According to PBEsol, indium-site titanium in InAl4BAs6 (space group P3m1, trigonal) (1 out of 4) (remark: doubtful: the moment doesn't fit the electron count, so bands are partly filled on this k-mesh) has a net spin moment of the cell of 0.778 μB and a largest spin moment on one atom of 0.472 μB.
According to r²SCAN50, As substituting for C (2-fold site) in K3CuC4N4 (space group R3c) (1 in 8) has a net spin moment of the cell of 1 μB and a largest spin moment on one atom of 0.562 μB.
At the r²SCAN+D4 level, tellurium-site arsenic (site 1 of 2) in Cd3Hg3S4Te2 (space group P3m1, trigonal) (1 out of 6) (remark: doubtful) shows a net spin moment of the cell of 0.000 μB and a largest spin moment on one atom of 0.000 μB.
According to r2SCAN, boron-site silicon in Ca2BN2F (space group Pnma, orthorhombic) (1 out of 8) has a net spin moment of the cell of 1 μB and a largest spin moment on one atom of 0.151 μB.
According to PBEsol, palladium-site nickel (site 2 of 4) in LaY2Pd9 (space group P4/mmm, tetragonal) (1 out of 18) (remark: doubtful) has a net spin moment of the cell of 0.279 μB and a largest spin moment on one atom of 0.174 μB.
According to r2SCAN, sulfur-site phosphorus (site 3 of 3) in La3NiAlS7 (space group P63, hexagonal) (1 out of 28) (remark: not the ground state) has a net spin moment of the cell of 7 μB and a largest spin moment on one atom of 1.418 μB.
According to LDA, a neutral Sc vacancy in thortveitite (Sc2Si2O7) (space group C2/m) (33-atom cell) has a net spin moment of the cell of 3 μB and a largest spin moment on one atom of 0.335 μB.
At the PBEsol level, Bi substituting for Mn in Cd2MnHgTe4 (space group Pmm2) (1 in 4) (remark: doubtful: the moment doesn't fit the electron count, so bands are partly filled on this k-mesh) shows a net spin moment of the cell of 4.665 μB and a largest spin moment on one atom of 4.164 μB.
At the optB88-vdW level, Mo substituting for Y in M-YTaO4 (space group C2/c) (1 in 8) shows a net spin moment of the cell of 3.002 μB and a largest spin moment on one atom of 2.477 μB.
According to PBEsol, selenium-site chlorine (site 2 of 9) in a sheet of HfSn4SSe9 (1 out of 18) (remark: doubtful) has a net spin moment of the cell of 0.313 μB and a largest spin moment on one atom of 0.021 μB.
At the r2SCAN level, a neutral vacant potassium site in K2MgSnTe4 (space group I-42m, tetragonal) (supercell of 32 atoms) (remark: doubtful) shows a net spin moment of the cell of 0.171 μB and a largest spin moment on one atom of 0.007 μB.
According to N12, As substituting for O (site 5 of 6) in Sr4Hf3TiO12 (space group P-1) (1 in 24) has a net spin moment of the cell of 1 μB and a largest spin moment on one atom of 0.323 μB.
At the GAM level, Te substituting for Sb in BaMg2Sb2 (space group C2/c) (1 in 16) (remark: doubtful) shows a net spin moment of the cell of 1 μB.
At the vdW-DF2 level, bismuth-site iridium in trirutile MgBi2O6 (1 out of 8) (remark: doubtful: the moment doesn't fit the electron count, so bands are partly filled on this k-mesh) shows a net spin moment of the cell of 1.816 μB and a largest spin moment on one atom of 0.833 μB.
According to r2SCAN, a neutral vacant palladium site (next to 2 Fe, 8 Pd and 2 Ti) in Ti3FePd12 (space group P-6m2, hexagonal) (supercell of 48 atoms) has a net spin moment of the cell of 14.32 μB and a largest spin moment on one atom of 3.602 μB.
At the PBEsol+SOC level, Co substituting for Li in K2LiAlH6 (space group Fm-3m) (1 in 4) shows a net spin moment of the cell of 1.998 μB, a largest spin moment on one atom of 1.711 μB and a largest orbital moment on one atom, in size of 0.136 μB.